[DFT-r2SCAN] trigonal Na3Sn2NbN4 (No. 164): formation energy from the elements = -0.46 eV atom⁻¹
[DFT-r2SCAN] rhombohedral Li2HgO2 (No. 166): D_calc = 6.61 g/cm3, energy above the lowest-energy combination of other phases = -80 meV/atom, cohesion energy = 3.29 eV atom⁻¹